{"compound": "3C-carborundum", "system": "beryllium atom occupying a silicon lattice site, charge -2, no free-carrier scattering, 1e20 defects/cm³", "method": "HSE06 (partly with r2SCAN force constants) + T-matrix and Boltzmann transport", "remark": "the same calculation in r2SCAN missed its lab check on dopants that give free carriers; the change in the bonds probably reaches beyond the atoms calculated", "κ_L (300 K, defect mass perturbation only) [W/mK]": 442}
{"compound": "(0001) face of ruthenium with 25% of its hcp hollows filled by oxygen in a 2×2 superstructure", "system": "surface Ru atom (bonded to 2 H and 9 Ru, and to Si of the adsorbate; 1.0 Å below the adsorbate-free surface's top heavy atom) beside reacted SiH3Cl (split into ClHSi (on O and Ru) and 2 × H (on Ru)), coverage 0.99 per nm²", "method": "r2SCAN ΔSCF on r2SCAN+rVV10 geometries", "remark": "its lab check passed, but had no case like this; other products may be lower", "Ru 3d5/2 core-electron binding energy (CEBE) from E_F on a scale anchored to one measured line [eV]": 279.80, "Ru 3d5/2 binding energy shift relative to the substrate peak [eV]": -0.20, "Ru 3d5/2 CLS in the initial-state approximation, relative to the substrate peak [eV]": -0.27, "final-state relaxation term in BE(Ru 3d5/2) − BE(substrate Ru 3d5/2) [eV]": 0.07}